CsCrF3 (I4/mcm) / r²SCAN+U / enthalpy of formation: -2.87 eV/atom